Simulation summary

Within r²SCAN+U+rVV10, NiO [Fm-3m] is found to have a maximum magnetic moment on an individual atom of 1.66 μB, a magnetisation μ<sub>0M</sub> of 0.00 T and an energy advantage of parallel spin alignment over the best alternative arrangement of -112.8 meV per magnetic atom. Measurements on NiO (Fm-3m) find an ordered moment of 1.8 μB (rock salt, for Ni, approximate).

FeScMoO<sub>4</sub> [Imma, No. 74] was studied in r²SCAN+U, where its maximum magnetic moment on an individual atom equals 3.37 μB, its magnetisation μ<sub>0M</sub> equals 0.00 T and its energy advantage of parallel spin alignment over the best alternative arrangement equals -107.4 meV per magnetic atom.

Within r²SCAN+U, CoB<sub>2</sub>O<sub>4</sub> (cobalt metaborate) [P1, No. 1] (remark: the magnetic order is undecided) is found to have a maximum magnetic moment on an individual atom of 2.60 μB, a magnetisation μ<sub>0M</sub> of 0.00 T and an energy advantage of parallel spin alignment over the best alternative arrangement of -1 meV per magnetic atom.

Within r²SCAN+U, TiIrSiO<sub>6</sub> [P4<sub>2</sub>nm, No. 102] is found to have a maximum magnetic moment on an individual atom of 0.43 μB, a magnetisation μ<sub>0M</sub> of 0.00 T and an energy advantage of parallel spin alignment over the best alternative arrangement of -5 meV per magnetic atom.

Ta<sub>2</sub>O<sub>2</sub>N [P-6m2, No. 187] was studied in r2SCAN meta-GGA (remark: the magnetic order is undecided), where its maximum magnetic moment on an individual atom equals 0.10 μB, its magnetisation μ<sub>0M</sub> equals 0.14 T and its unsigned degree of spin polarisation at E<sub>F</sub> equals 79 %.

Within r2SCAN meta-GGA, SrScCoRuAg [P3m1, No. 156] (remark: the magnetic order is undecided) is found to have a maximum magnetic moment on an individual atom of 1.69 μB, a magnetisation μ<sub>0M</sub> of 0.13 T, an unsigned degree of spin polarisation at E<sub>F</sub> of 29 % and an energy advantage of parallel spin alignment over the best alternative arrangement of 1 meV per magnetic atom.

Ti<sub>2</sub>GeO<sub>2</sub> [C2/m, No. 12] was studied in r2SCAN meta-GGA (remark: the magnetic order is undecided), where its maximum magnetic moment on an individual atom equals 0.43 μB, its magnetisation μ<sub>0M</sub> equals 0.05 T, its unsigned degree of spin polarisation at E<sub>F</sub> equals 6 % and its energy advantage of parallel spin alignment over the best alternative arrangement equals 0.0 meV per magnetic atom.

Within r²SCAN+rVV10, Cr2Mo2Te5 [P-1] (remark: the magnetic order is undecided) is found to have a maximum magnetic moment on an individual atom of 3.50 μB, a magnetisation μ<sub>0M</sub> of 0.35 T, an unsigned degree of spin polarisation at E<sub>F</sub> of 35 % and an energy advantage of parallel spin alignment over the best alternative arrangement of 1 meV per magnetic atom.

Ag<sub>3</sub>InHfO<sub>5</sub> [P4mm, No. 99] was studied in r2SCAN meta-GGA (remark: the magnetic order is undecided), where its maximum magnetic moment on an individual atom equals 0.25 μB, its magnetisation μ<sub>0M</sub> equals 0.06 T, its unsigned degree of spin polarisation at E<sub>F</sub> equals 71 % and its energy advantage of parallel spin alignment over the best alternative arrangement equals 1 meV per magnetic atom.

Within r2SCAN meta-GGA, CrAuAl<sub>2</sub> [Pm, No. 6] is found to have a maximum magnetic moment on an individual atom of 3.38 μB, a magnetisation μ<sub>0M</sub> of 0.00 T, an unsigned degree of spin polarisation at E<sub>F</sub> of 0.00 % and an energy advantage of parallel spin alignment over the best alternative arrangement of -19 meV per magnetic atom.

OsO<sub>3</sub> (osmium(VI) oxide) [P2<sub>1</sub>/c, No. 14] was studied in r²SCAN+rVV10, where its maximum magnetic moment on an individual atom equals 0.73 μB, its magnetisation μ<sub>0M</sub> equals 0.00 T, its unsigned degree of spin polarisation at E<sub>F</sub> equals 0.00 % and its energy advantage of parallel spin alignment over the best alternative arrangement equals -81.8 meV per magnetic atom.

Ti<sub>4</sub>CrFeC<sub>4</sub>H<sub>2</sub> [P4mm, No. 99] was studied in DFT (PBEsol), where its maximum magnetic moment on an individual atom equals 1.02 μB, its magnetisation μ<sub>0M</sub> equals 0.06 T, its unsigned degree of spin polarisation at E<sub>F</sub> equals 5 % and its energy advantage of parallel spin alignment over the best alternative arrangement equals -5 meV per magnetic atom.

Within r2SCAN meta-GGA, Pt<sub>3</sub>AgO [C2/m, No. 12] (remark: the magnetic order is undecided) is found to have a maximum magnetic moment on an individual atom of 0.06 μB, a magnetisation μ<sub>0M</sub> of 0.01 T and an unsigned degree of spin polarisation at E<sub>F</sub> of 0.00 %.

Rb<sub>2</sub>SrTc<sub>2</sub>O<sub>5</sub>F<sub>2</sub> [I4/mmm, No. 139] was studied in r2SCAN meta-GGA, where its maximum magnetic moment on an individual atom equals 1.41 μB, its magnetisation μ<sub>0M</sub> equals 0.00 T and its energy advantage of parallel spin alignment over the best alternative arrangement equals -427 meV per magnetic atom.

Within r2SCAN meta-GGA, Ga<sub>2</sub>IrO<sub>5</sub> [P2/m, No. 10] (remark: the magnetic order is undecided) is found to have a maximum magnetic moment on an individual atom of 0.49 μB, a magnetisation μ<sub>0M</sub> of 0.03 T, an unsigned degree of spin polarisation at E<sub>F</sub> of 12 % and an energy advantage of parallel spin alignment over the best alternative arrangement of -3 meV per magnetic atom.

CrGe<sub>2</sub> [P4/mmm, No. 123] was studied in r2SCAN meta-GGA, where its maximum magnetic moment on an individual atom equals 2.17 μB, its magnetisation μ<sub>0M</sub> equals 0.00 T, its unsigned degree of spin polarisation at E<sub>F</sub> equals 0.00 % and its energy advantage of parallel spin alignment over the best alternative arrangement equals -27 meV per magnetic atom.

Within r²SCAN+U, PtTiF<sub>4</sub> [P4/nmm, No. 129] (remark: the magnetic order is undecided) is found to have a maximum magnetic moment on an individual atom of 0.65 μB, a magnetisation μ<sub>0M</sub> of 0.09 T, an unsigned degree of spin polarisation at E<sub>F</sub> of 17 % and an energy advantage of parallel spin alignment over the best alternative arrangement of 0.0 meV per magnetic atom.

Within r2SCAN meta-GGA, MnRuAs [P-62m, No. 189] is found to have a maximum magnetic moment on an individual atom of 3.90 μB, an unsigned degree of spin polarisation at E<sub>F</sub> of 50 % and an energy advantage of parallel spin alignment over the best alternative arrangement of 37 meV per magnetic atom.

Within r2SCAN meta-GGA, CoZr<sub>2</sub>Ta<sub>2</sub>N<sub>6</sub> [Pmmn, No. 59] is found to have a maximum magnetic moment on an individual atom of 1.83 μB, a magnetisation μ<sub>0M</sub> of 0.00 T, an unsigned degree of spin polarisation at E<sub>F</sub> of 0.00 % and an energy advantage of parallel spin alignment over the best alternative arrangement of -15 meV per magnetic atom.

FeSe<sub>2</sub> (iron diselenide) [P-3m1, No. 164] was studied in r²SCAN+rVV10, where its maximum magnetic moment on an individual atom equals 2.67 μB, its magnetisation μ<sub>0M</sub> equals 0.00 T, its unsigned degree of spin polarisation at E<sub>F</sub> equals 0.00 % and its energy advantage of parallel spin alignment over the best alternative arrangement equals -15 meV per magnetic atom.

FeScGeSe5 [P-1] was studied in r²SCAN+rVV10, where its maximum magnetic moment on an individual atom equals 3.43 μB, its magnetisation μ<sub>0M</sub> equals 0.00 T and its energy advantage of parallel spin alignment over the best alternative arrangement equals -236 meV per magnetic atom.

Ca<sub>2</sub>Fe<sub>2</sub>TaN<sub>5</sub> [C2, No. 5] was studied in HSE06 hybrid DFT, where its maximum magnetic moment on an individual atom equals 3.54 μB, its magnetisation μ<sub>0M</sub> equals 0.00 T and its energy advantage of parallel spin alignment over the best alternative arrangement equals -375 meV per magnetic atom.

Within r2SCAN meta-GGA, ScZr<sub>8</sub>Co<sub>9</sub>Ni<sub>3</sub>Sn<sub>9</sub> [P31m, No. 157] is found to have a maximum magnetic moment on an individual atom of 1.41 μB, a magnetisation μ<sub>0M</sub> of 0.00 T and an unsigned degree of spin polarisation at E<sub>F</sub> of 0.00 %.

Within r2SCAN meta-GGA, Co<sub>4</sub>Ge<sub>5</sub> [Pnma, No. 62] is found to have a maximum magnetic moment on an individual atom of 0.97 μB, a magnetisation μ<sub>0M</sub> of 0.00 T, an unsigned degree of spin polarisation at E<sub>F</sub> of 0.00 % and an energy advantage of parallel spin alignment over the best alternative arrangement of -7 meV per magnetic atom.